Within r²SCAN, Ga5Zn2Hf in C2/m, monoclinic is found to have a N_5d(EF) of Hf in states/(eV·Hf atom) of 0.63, a N_3d(EF) of Zn in states/(eV·Zn atom) of 0.008, a N_4s(EF) of Ga in states/(eV·Ga atom) of 0.064 and a N_4p(EF) of Ga in states/(eV·Ga atom) of 0.22. Within r2SCAN+rVV10, Y6BiSb2As3 in C2/m is found to have a N_4d(EF) of Y in states/(eV·Y atom) of 0.14, a N_6s(EF) of Bi in states/(eV·Bi atom) of 0.00, a N_6p(EF) of Bi in states/(eV·Bi atom) of 0.15, a N_5s(EF) of Sb in states/(eV·Sb atom) of 0.00, a N_5p(EF) of Sb in states/(eV·Sb atom) of 0.11 and a N_4s(EF) of As in states/(eV·As atom) of 0.00. Within r2SCAN+rVV10, AgPd4Te8 in F-43m is found to have a N_4d(EF) of Ag in states/(eV·Ag atom) of 0.099, a N_4d(EF) of Pd in states/(eV·Pd atom) of 0.33, a N_5s(EF) of Te in states/(eV·Te atom) of 0.028 and a N_5p(EF) of Te in states/(eV·Te atom) of 0.63. Within r²SCAN, GaVMn2 in Fm-3m, cubic is found to have a N_3d(EF) of Mn in states/(eV·Mn atom) of 0.45, a N_3d(EF) of V in states/(eV·V atom) of 0.47, a N_4s(EF) of Ga in states/(eV·Ga atom) of 0.042 and a N_4p(EF) of Ga in states/(eV·Ga atom) of 0.29.